Simulation summary

ScAlO3 in Cm, -1.6% uniaxial strain along [100] | r2SCAN (remark: doubtful) | mh* (harmonic average over directions) 1.581 m0
NbLiO2 in P63/mmc, +1% (0001) biaxial strain | LDA | mh* (harmonic average over directions) 0.605 m0
Sn2TiSSe5 in P3m1 | r2SCAN+D3(BJ) (remark: doubtful: the gap is so narrow that the bands may be inverted) | mh* (harmonic average over directions) 0.183 m0
Zn2Ca3SrN4 in Amm2 | PBE+D3(BJ) | mh* (harmonic average over directions) 0.767 m0